r2SCAN+rVV10 with HSE06 band edges predicts that a gold(001)/Mg-ended potassium magnesium fluoride (001) (cubic perovskite structure) stack has a Schottky barrier Φ_n of 5.05 eV.

r2SCAN+rVV10 with HSE06 band edges predicts that the zirconium monosulfide (001)/yttrium oxide (110) interface (remark: this method failed a lab check: a barrier's change between two metals on one substrate) has a Schottky barrier Φ_n of 1.94 eV and a Schottky barrier Φ_p of 3.74 eV.

r2SCAN with HSE06 band edges predicts that diamond(111) covered by HfMo2 (remark: this method failed its lab check) has a Schottky barrier Φ_n of 4.20 eV and a Schottky barrier Φ_p of 1.10 eV.

r2SCAN+rVV10 with HSE06 band edges gives Fm-3m TaN(100) on R3c LiTaO3(11-20) (remark: this method failed a lab check: a barrier's change between two metals on one substrate) a Schottky barrier Φ_n of 0.66 eV and a Schottky barrier Φ_p of 4.58 eV.

r2SCAN+rVV10 with HSE06 band edges predicts that the tantalum dioxide (100)/selenium(10-10) interface (remark: this method failed a lab check: a barrier's change between two metals on one substrate) has a Schottky barrier Φ_n of 1.21 eV and a Schottky barrier Φ_p of 0.37 eV.

r2SCAN+rVV10 with HSE06 band edges gives Pm-3m AuZn(100) on F-43m BAs(100) (remark: this method failed a lab check: a barrier's change between two metals on one substrate) a Schottky barrier Φ_n of 1.71 eV and a Schottky barrier Φ_p of 0.04 eV.

r2SCAN with HSE06 band edges predicts that silicon(111) covered by La2Sn5 (remark: this method failed its lab check) has a Schottky barrier Φ_n of 0.54 eV and a Schottky barrier Φ_p of 0.58 eV.

r2SCAN with hybrid band edges predicts that a-Be0.8Ti0.2O1.2 deposited on 1L-MoS2 (remark: a learned potential made the glass; this method failed its lab check) has a conduction band discontinuity (Be0.8Ti0.2O1.2 minus MoS2) of 1.985 eV and a valence band discontinuity (barrier for holes from MoS2 into Be0.8Ti0.2O1.2) of 2.051 eV.

r2SCAN with HSE06 band edges gives zinc selenide (001) covered by MoRh3 (remark: this method failed its lab check) a Schottky barrier Φ_n of 1.60 eV and a Schottky barrier Φ_p of 0.69 eV.

r2SCAN+rVV10 with HSE06 band edges predicts that the rhodium(100)/palladium disulfide (001) interface (remark: this method failed a lab check: a barrier's change between two metals on one substrate) has a Schottky barrier Φ_n of 0.35 eV and a Schottky barrier Φ_p of 0.56 eV.

r2SCAN with hybrid band edges predicts that a-B0.6Hf0.4O1.7 deposited on 4H-SiC (remark: a learned potential made the glass; this method failed a lab check: barrier for electrons) has a conduction band discontinuity (B0.6Hf0.4O1.7 minus 4H-SiC) of 1.904 eV.

r2SCAN with HSE06 band edges gives O-terminated diamond(100) covered by YCu2 (remark: this method failed its lab check) a Schottky barrier Φ_n of 4.19 eV and a Schottky barrier Φ_p of 1.11 eV.

r2SCAN+rVV10 with HSE06 band edges gives the TmIn3(110)/orthorhombic calcium stannate (100) interface (remark: this method failed a lab check: a barrier's change between two metals on one substrate; 4f levels left out) a Schottky barrier Φ_n of 0.08 eV and a Schottky barrier Φ_p of 4.13 eV.

r2SCAN with hybrid band edges gives amorphous Zr0.8La0.2O1.9 on GaN (remark: a learned potential made the glass; this method failed a lab check: barrier for electrons) a conduction band discontinuity (Zr0.8La0.2O1.9 minus GaN) of 1.385 eV.

r2SCAN with HSE06 band edges gives GdSi on Si(110), with segregated P (remark: this method failed its lab check; 4f levels left out) a Schottky barrier Φ_n of 0.47 eV and a Schottky barrier Φ_p of 0.65 eV.

r²SCAN predicts that S-for-As substitution at the Pt/GaAs interface, Pt(001) on GaAs(001) (impurity sheet density 1.56×10¹⁴ cm⁻²) (remark: an idealized interface; this method failed its lab check on Si and Ge) has a Schottky barrier height for electrons of 0.39 eV and a Schottky barrier height for holes of 0.57 eV.

r2SCAN+rVV10 with HSE06 band edges predicts that Fm-3m Ir(110) on Pnma InSbS3(001) (remark: this method failed a lab check: a barrier's change between two metals on one substrate) has a Schottky barrier Φ_n of 0.52 eV and a Schottky barrier Φ_p of 1.63 eV.

r2SCAN+rVV10 with HSE06 band edges gives the Y3Ge4(001)/indium phosphate (011) interface (remark: this method failed a lab check: a barrier's change between two metals on one substrate) a Schottky barrier Φ_n of 0.92 eV and a Schottky barrier Φ_p of 3.61 eV.

r2SCAN with HSE06 band edges gives germanium(111) covered by rhodium silicide a Schottky barrier Φ_n of 0.73 eV and a Schottky barrier Φ_p of -0.08 eV.

As measured, Ag on Al2O3 has a Schottky barrier for electrons of 2.71 eV (film, 77 K, thermally grown AlOx, 2.5 nm, Fowler-Nordheim tunnelling onset). r2SCAN+rVV10 with HSE06 band edges gives Ag(111) on Al2O3(01−12) (corundum structure) a Schottky barrier Φ_n of 4.15 eV.

r²SCAN gives Pd(001)/GaN(0001) interface with Be on the Ga site (impurity sheet density 1.42×10¹⁴ cm⁻²) (remark: the cell has a built-in field; a lone dopant may differ; an idealized interface; this method failed its lab check on Si and Ge) a Schottky barrier height for electrons of 1.29 eV and a Schottky barrier height for holes of 1.06 eV.

r2SCAN with HSE06 band edges predicts that silicon(100) covered by Y5Si3, with Sn segregated at the interface (remark: this method failed its lab check) has a Schottky barrier Φ_n of 0.18 eV and a Schottky barrier Φ_p of 0.94 eV.

r2SCAN with HSE06 band edges predicts that zinc telluride (110) covered by cobalt monosilicide (remark: this method failed a lab check: a barrier's change between two contacts on one III–V crystal; this method failed a lab check: a barrier's change between two nitrides or other such compounds on Si or Ge) has a Schottky barrier Φ_n of 1.05 eV and a Schottky barrier Φ_p of 0.90 eV.

r2SCAN with HSE06 band edges gives c-BN(110) covered by ZrCu5 (remark: this method failed its lab check) a Schottky barrier Φ_n of 2.47 eV and a Schottky barrier Φ_p of 3.31 eV.